DFT results

DFT (PBEsol) predicts that V_Al^0 in hexagonal close-packed Al (36-atom supercell, elemental reference states) has a defect formation enthalpy ΔHf of 0.61 eV. Experiment gives Al (fcc, Fm-3m) a vacancy formation energy of 0.66 eV (monovacancy, quenching).

DFT (PBE) predicts that orthorhombic PdSeTe (Pca2_1) has a volume of 23.2 Å^3/atom.

DFT-LDA predicts that Ag2InGaTe4 (I-4) has a Debye temperature from elastic wave velocities of 176.7 K.

DFT-LDA gives Sc4InGa (P-6m2) an E_form of -0.48 eV atom⁻¹.

HSE03 gives the (010) surface of Sc3AlN4 (C2/m) (6.2 Å film) (remark: doubtful: the cells may differ in a second way, such as a distortion that only some of them made, so their differences needn't come from the stated change) a calculated direct band gap of 2.003 eV.

DFT (PBE) predicts that orthorhombic TiW (100) (Cmmm) (11.0 Å thick layer) (remark: doubtful: it includes the strain energy of another functional's geometry) has a surface formation energy of 2.65 J m-2.

DFT (PBE) gives orthorhombic Zn4SSeTe2 (Amm2) (remark: doubtful) an εs of 11.8.

DFT (PBEsol) predicts that V_Al^0 (site 3 of 3) in trigonal GaAlP2 (P3m1) (36-atom supercell, elemental reference states) has a defect formation enthalpy ΔHf of 4.92 eV.